rev-vdW-DF2 gives N2H4* → NH2NH* + H* on Cp-precovered Ir(211) (1.6 Cp/nm²) (simulation cell of 1.82 nm² in the surface plane) (remark: this method missed its lab check on clean surfaces' barriers) an activation barrier from the adsorbed reactant of 0.59 eV and a reverse activation barrier from the separately adsorbed products of 1.29 eV.
r²SCAN+rVV10//rev-vdW-DF2 predicts that CH3NCHC(CH2)O* dissociation to CH3NCH* and CH2CO* on the mixed Ni/Si termination of NiSi(010) (b < a < c setting) (remark: the same calculation in rev-vdW-DF2 missed its lab check) has an activation barrier from the adsorbed reactant of 1.40 eV.
optB88-vdW//rev-vdW-DF2 predicts that the reaction Co(acac)2* → Co(CH3C(O)CHC(CH2)O)(acac)* + H* on Si-terminated CoSi2(111) precovered with 8.1 H per nm² (1.49 nm² cell, acac: acetylacetonate) (remark: the same calculation in rev-vdW-DF2 missed its lab check on clean surfaces' barriers; the layer has a lower arrangement that the search missed) has an activation barrier from the adsorbed reactant of 0.58 eV, an energy of the transition state relative to the gas-phase reactant of -1.68 eV and an energy of the transition state less that on the clean surface, both relative to the gas of -0.10 eV.
r²SCAN+rVV10//rev-vdW-DF2 predicts that splitting of chemisorbed CH2NCH2 into adsorbed CH2NCH and a hydrogen adatom on Al-terminated Ni2Al3(10-11) (remark: the same calculation in rev-vdW-DF2 missed its lab check) has an activation barrier from the adsorbed reactant of 0.73 eV.